Calculated properties

formula  space group  case  method  remark  result
BaIrGeO6  P312, trigonal  -  PBEsol  not the ground state  mean density of states in a window of roughly ±0.2 eV centred on EF 0.638 states/eV per atom; near-EF spin polarization 34.53 %; highest spin magnetic moment among all atomic sites 0.715 Bohr magnetons
HfZrRu2Bi2 intermetallic  P-4m2, tetragonal  -  LDA  -  mean density of states in a window of roughly ±0.2 eV centred on EF 1.317 states/eV per atom
WCu3 intermetallic  Pm-3m, cubic  at the lattice parameters of WRu3  HSE06  -  mean density of states in a window of roughly ±0.2 eV centred on EF 0.514 states/eV per atom; near-EF spin polarization -56.21 %; highest spin magnetic moment among all atomic sites 1.407 Bohr magnetons
BaPdZn2  R-3m  +1.2% biaxial strain in the (0001) plane  optB88-vdW  -  mean density of states in a window of roughly ±0.2 eV centred on EF 0.582 states/eV per atom; Fermi-surface average of vF 5.089 10⁵ m/s; energy relative to the unstrained structure 2.209 meV/atom; average in-plane stress (σxx + σyy)/2 (tensile > 0) 1.740 GPa
VRh2Ni intermetallic  P4/mmm, tetragonal  at the lattice parameters of TiRh2Ni  GAM  -  mean density of states in a window of roughly ±0.2 eV centred on EF 1.094 states/eV per atom; Fermi-surface average of vF 2.295 10⁵ m/s; highest spin magnetic moment among all atomic sites 0.000 Bohr magnetons
TiMoS4 (titanium molybdenum sulfide)  R3m, rhombohedral  -2.4% strain along the [1-100] axis, no transverse cell relaxation  rVV10  -  mean density of states in a window of roughly ±0.2 eV centred on EF 0.290 states/eV per atom; energy relative to the unstrained structure 6.045 meV/atom; σ (uniaxial, tension positive) -4.421 GPa
SrMgGa2Al intermetallic  I-4m2, tetragonal  -  PBEsol+D3(BJ)  -  mean density of states in a window of roughly ±0.2 eV centred on EF 0.270 states/eV per atom
Sc2AsTe  P6_3/mmc, hexagonal  biaxially strained by -3% in the (0001) plane, cell otherwise fixed  PBEsol  -  mean density of states in a window of roughly ±0.2 eV centred on EF 0.484 states/eV per atom; energy relative to the unstrained structure 23.86 meV/atom; average in-plane stress (σxx + σyy)/2 (tensile > 0) -6.203 GPa